Computed values

| Formula | Case | Functional | Remark | Result |
|---|---|---|---|---|
| clean m-HfO2(-111) | one impact of a neutral 25 eV N atom, projectile launched perpendicular to the surface, aimed to miss oxygen 1.2 Å deep by 0.80 Å and hafnium 1.2 Å deep by 1.59 Å, 0 K substrate, depths taken from the highest host atom, negative above it | r2SCAN molecular dynamics | the total energy wasn't well conserved; one trajectory, not a mean | PE gain (t = 18.6 fs) 9.19 eV; PE gain (t = 23.1 fs) 5.68 eV; PE gain (t = 64.1 fs) 14.30 eV; PE gain (t = 130.4 fs) 11.36 eV; PE gain (t = 230.6 fs) 9.40 eV; PE gain (t = 373.3 fs) 7.53 eV |
| HCl on Si-terminated TaSi2(10-12) with 5.2 Cl atoms per nm² preadsorbed | slab area 1.53 × 10⁻¹⁴ cm² per cell | optB88-vdW//rev-vdW-DF2 | the same calculation in rev-vdW-DF2 missed its lab check on clean surfaces | chemisorption or physisorption energy (negative if bound) -0.38 eV; adsorption energy penalty vs. the clean surface (positive = weaker binding) -0.11 eV |